Calculated properties

| Crystal | Space group | System | Functional | Mean atomic volume [Å^3/atom] |
|---|---|---|---|---|
| Pb8SSe7 | Amm2 | +1% uniaxial strain along [100] | GFN1-xTB (tight binding) | 26.2 |